DFT (PBEsol) run on TiWRuAl2 (I4mm), +1% uniaxial strain along [100] (remark: doubtful) finished: energy relative to the unstrained cell = 0.332 meV/atom
DFT (PBEsol) run on Li2NbBiO6 (R3), [1-100] axis strained uniaxially by -0.8% finished: energy relative to the unstrained cell = 0.305 meV/atom, uniaxial stress, positive in tension = -0.832 GPa
PET-OMAD-S (machine-learned potential) run on ZnTiIr2 (Fm-3m), -2.4% biaxial strain parallel to (111), zero out-of-plane strain finished: energy relative to the unstrained cell = 30.61 meV/atom, mean in-plane stress, positive in tension = -15.79 GPa
Vashishta (force field) run on low cristobalite (SiO2), [001] axis strained uniaxially by -1% finished: energy relative to the unstrained cell = 0.118 meV/atom, uniaxial stress, positive in tension = -0.253 GPa